Calculated properties

According to r²SCAN, Li5N (space group Pmma) has an energy of formation of -0.29 eV per atom.
At the r²SCAN level, wurtzite boron nitride shows a bulk modulus of 392 GPa. In the lab, it shows a bulk modulus of 400 GPa (wurtzite, 300 K).
According to r2SCAN+U, Zn7Mo6O24 (space group P-1) has a density of 4.61 g/cm³ and an energy above competing phases of 65 meV/atom.
According to r²SCAN, scandium tin boride (Sc₃Sn₄B) (space group P3̄1m) has a volume of 22.9 Å³ per atom.
At the r2SCAN+rVV10 level, copper nickel tungsten sulfide (Cu₂NiWS₅) (space group Cmcm) shows a calculated band gap of 0.00 eV.
At the r2SCAN+U level, lithium chromium titanium oxide (Li₁₁Cr₃Ti₄O₁₈) (space group C2/m) shows a net moment of 0.00 μB per atom.
According to PBEsol+DMFT at 600 K with a fixed double counting, paramagnetic, chromium germanide (CrGe₂) (space group Pnma) (double counting: fixed, bands: pbesol, kelvin: 600) has a paramagnet's gap by DMFT of 0.0 eV, a mass enhancement by DMFT of 1.60, an electronic heat capacity coefficient γ by DMFT, per formula unit of 3.1 mJ/(mol K²), a paramagnet's largest lasting local moment along one axis by DMFT of 0.50 μB and a largest instantaneous local moment along one axis by DMFT of 2.14 μB.
At the an optimally tuned hybrid (PBE-based) level, strontium lutetium copper telluride (SrLuCuTe₃) (space group Cmcm) shows a tuned share of exact exchange at short range of 36.0 % and a spread of the Wannier function that it's tuned on of 3.05 Å².
At the r²SCAN level, the (107) surface plane of intermetallic Fe₃Co₄ (space group I4/mmm) shows a surface energy of 2.68 J/m².
According to r2SCAN+DMFT at 600 K, vanadium selenide (V₂Se₉) (space group C2/c) has a share of one kind of magnetic ion in the states at the poorer edge of the gap by DMFT of 0.00 %.
According to r²SCAN, lithium cadmium vanadium sulfide (Li₃Cd₄VS₈) (space group P4̄) has an energy of formation of -0.99 eV per atom.
At the r2SCAN+U level, NiInO3 (space group R3) shows a volume of 10.6 Å³ per atom.
According to r2SCAN+U, barium cobalt indium oxide (BaCoInO₄) (space group P2₁/m) has an energy of formation of -1.98 eV per atom.
At the r²SCAN level, sodium copper oxide (Na₄Cu₅O₁₀) (space group C2/m) shows a shear modulus of 24 GPa and a Young's modulus of 63 GPa.
According to r²SCAN, nickel copper carbide (Ni₂CuC₂) (space group R3̄m) has a volume of 11.7 Å³ per atom.
At the r²SCAN level, scandium nitride (Sc₇N) (space group P6₃/mmc) shows a density of 3.17 g/cm³, an energy above competing phases of 32 meV/atom, a cohesive energy of 4.64 eV/atom and a states at Fermi level of 0.73 per eV per atom.
According to AFQMC on cohesion (with the RPA's size correction), beta-molybdenum disilicide (space group P6₂22) has a cohesive energy by AFQMC of 5.93 eV per atom and a share of the cohesive energy that comes from correlation of 72 %.
At the r2SCAN+rVV10 level, gadolinium tin oxide (Gd₂SnO₅) (space group P2₁/c) shows a volume of 13.5 Å³ per atom.
According to r²SCAN, Zr₃Ta₃Si₂B (space group P6̄2m) has a net moment of 0.00 μB per atom.
According to r²SCAN, niobium carbide (Nb₆C) (space group P2₁/m) has a density of 8.25 g/cm³, an energy above competing phases of 31 meV/atom, a cohesive energy of 6.82 eV/atom and a states at Fermi level of 0.97 per eV per atom.
At the r²SCAN level, the (010) surface plane of V₂SiO₄ (space group Fddd) shows a surface energy of 0.91 J/m².
At the r²SCAN level, Ti6C2N (space group P42/mnm) shows a bulk modulus of 202 GPa.
According to r²SCAN, Ba5NiO2 (space group P-3m1) has a volume of 34.1 Å³ per atom.
At the r2SCAN+rVV10 level, LaAlSiS₅ (space group Pna2₁) shows a calculated least direct gap of 2.64 eV.